* calcium zinc fluoride (CaZn3F8) in Cm: r2SCAN (remark: signs depend on the cell's orientation) piezoelectric tensor component e31 0.32 C m⁻², piezoelectric tensor component e32 -0.02 C m⁻², piezoelectric tensor component e33 0.77 C m⁻², piezoelectric tensor component e35 -0.25 C m⁻²
* La4As2O4S5 in P1: r2SCAN (remark: signs depend on the cell's orientation) piezoelectric tensor component e11 0.09 C m⁻², piezoelectric tensor component e12 -0.07 C m⁻², piezoelectric tensor component e13 0.13 C m⁻², piezoelectric tensor component e14 -0.38 C m⁻², piezoelectric tensor component e15 0.16 C m⁻², piezoelectric tensor component e16 -0.04 C m⁻²
* NdP3O9·3H2O in P-6: r2SCAN (remark: signs depend on the cell's orientation) piezoelectric tensor component e11 -0.18 C m⁻², piezoelectric tensor component e22 0.09 C m⁻²
* La4MnOS6 in P63mc: r2SCAN and HSE06 (remark: signs depend on the cell's orientation) piezoelectric tensor component e15 -0.64 C m⁻², piezoelectric tensor component e31 -0.03 C m⁻², piezoelectric tensor component e33 -0.78 C m⁻²
* Cs3VO(CO3)(O2)2 in Cm: r2SCAN (remark: signs depend on the cell's orientation) piezoelectric tensor component e11 0.04 C m⁻², piezoelectric tensor component e12 -0.07 C m⁻², piezoelectric tensor component e13 0.12 C m⁻², piezoelectric tensor component e15 0.11 C m⁻², piezoelectric tensor component e24 -0.07 C m⁻², piezoelectric tensor component e26 -0.09 C m⁻²
* strontium niobium nitride (Sr2NbN3) in Cmc2_1: r2SCAN (remark: signs depend on the cell's orientation) piezoelectric tensor component e15 -0.20 C m⁻², piezoelectric tensor component e24 -0.12 C m⁻², piezoelectric tensor component e31 -0.42 C m⁻², piezoelectric tensor component e32 -0.46 C m⁻², piezoelectric tensor component e33 1.09 C m⁻²
* Co3Sb4O6F6 in R3: r2SCAN+U and HSE06 (remark: signs depend on the cell's orientation) piezoelectric tensor component e11 0.10 C m⁻², piezoelectric tensor component e14 -0.06 C m⁻², piezoelectric tensor component e15 -0.32 C m⁻², piezoelectric tensor component e22 0.44 C m⁻², piezoelectric tensor component e31 -0.23 C m⁻², piezoelectric tensor component e33 0.50 C m⁻²
* Ba-Sr-Ag-Bi compound BaSrAgBi in F-43m: r2SCAN+rVV10 and r2SCAN (remark: signs depend on the cell's orientation) piezoelectric tensor component e14 0.05 C m⁻²
* ordered Hg0.5Cd0.5S in R3m: r2SCAN+rVV10 and r2SCAN (remark: signs depend on the cell's orientation) piezoelectric tensor component e15 -0.30 C m⁻², piezoelectric tensor component e22 -0.46 C m⁻², piezoelectric tensor component e31 -0.26 C m⁻², piezoelectric tensor component e33 0.54 C m⁻²
* SbBO3 in Cc: r2SCAN+rVV10 and r2SCAN (remark: signs depend on the cell's orientation) piezoelectric tensor component e11 0.49 C m⁻², piezoelectric tensor component e12 0.30 C m⁻², piezoelectric tensor component e13 0.08 C m⁻², piezoelectric tensor component e15 -0.39 C m⁻², piezoelectric tensor component e24 -0.45 C m⁻², piezoelectric tensor component e26 0.37 C m⁻²
* silver indium gallium selenide (Ag3InGa2Se6) in I-4: r2SCAN+rVV10 and r2SCAN (remark: signs depend on the cell's orientation) piezoelectric tensor component e14 -0.35 C m⁻², piezoelectric tensor component e15 0.01 C m⁻², piezoelectric tensor component e31 0.02 C m⁻², piezoelectric tensor component e36 -0.09 C m⁻²
* yttrium rhodium telluride (YRhTe) in F-43m: r2SCAN (remark: signs depend on the cell's orientation) piezoelectric tensor component e14 0.11 C m⁻²
* NbP2Se6 in P1: r2SCAN+rVV10 and HSE06 (remark: signs depend on the cell's orientation) piezoelectric tensor component e11 0.02 C m⁻², piezoelectric tensor component e12 -0.03 C m⁻², piezoelectric tensor component e13 -0.02 C m⁻², piezoelectric tensor component e14 -0.01 C m⁻², piezoelectric tensor component e15 0.01 C m⁻², piezoelectric tensor component e16 -0.19 C m⁻²
* cobalt manganese telluride (Co3MnTe4) in P-43m: r2SCAN+U and PBEsol+U (remark: signs depend on the cell's orientation) piezoelectric tensor component e14 -0.27 C m⁻²
* SnGeMoO6 in P4_2nm: r2SCAN and HSE06 (remark: signs depend on the cell's orientation) piezoelectric tensor component e15 -0.09 C m⁻², piezoelectric tensor component e31 0.02 C m⁻², piezoelectric tensor component e33 0.13 C m⁻²
* lanthanum yttrium oxide (La3Y13O24) in C2: r2SCAN (remark: signs depend on the cell's orientation) piezoelectric tensor component e34 0.05 C m⁻², piezoelectric tensor component e36 0.00 C m⁻²
* VMgSiO5 in P1: r2SCAN+U and HSE06 (remark: signs depend on the cell's orientation) piezoelectric tensor component e31 0.51 C m⁻², piezoelectric tensor component e32 0.46 C m⁻², piezoelectric tensor component e33 2.28 C m⁻², piezoelectric tensor component e34 -0.57 C m⁻², piezoelectric tensor component e35 -0.89 C m⁻², piezoelectric tensor component e36 0.59 C m⁻²
* AlAsO4 (aluminium arsenate) in P3_121: r2SCAN (remark: signs depend on the cell's orientation) piezoelectric tensor component e11 0.19 C m⁻², piezoelectric tensor component e14 0.10 C m⁻²
* YLa2B10O19 in C2: PBEsol (remark: signs depend on the cell's orientation) piezoelectric tensor component e14 -0.10 C m⁻², piezoelectric tensor component e16 0.06 C m⁻², piezoelectric tensor component e21 0.06 C m⁻², piezoelectric tensor component e22 0.37 C m⁻², piezoelectric tensor component e23 0.04 C m⁻², piezoelectric tensor component e25 0.00 C m⁻²
* gamma-eucryptite (AlLiSiO4) in Pc: r2SCAN (remark: signs depend on the cell's orientation) piezoelectric tensor component e11 -0.12 C m⁻², piezoelectric tensor component e12 0.08 C m⁻², piezoelectric tensor component e13 0.06 C m⁻², piezoelectric tensor component e15 -0.07 C m⁻², piezoelectric tensor component e24 -0.11 C m⁻², piezoelectric tensor component e26 0.16 C m⁻²
* Ca3As2P in P-62m: r2SCAN+rVV10 and r2SCAN (remark: signs depend on the cell's orientation) piezoelectric tensor component e11 -0.02 C m⁻²
* Ag2ZnSnS4 in I-4: r2SCAN (remark: signs depend on the cell's orientation) piezoelectric tensor component e14 0.35 C m⁻², piezoelectric tensor component e15 -0.02 C m⁻², piezoelectric tensor component e31 0.00 C m⁻², piezoelectric tensor component e36 0.21 C m⁻²
* Al2MgGeN4 in I-42m: r2SCAN (remark: signs depend on the cell's orientation) piezoelectric tensor component e14 -0.49 C m⁻², piezoelectric tensor component e36 -0.66 C m⁻²
* silver magnesium tin sulfide (Ag2MgSnS4) in I-4: r2SCAN (remark: signs depend on the cell's orientation) piezoelectric tensor component e14 0.35 C m⁻², piezoelectric tensor component e15 -0.04 C m⁻², piezoelectric tensor component e31 -0.02 C m⁻², piezoelectric tensor component e36 0.25 C m⁻²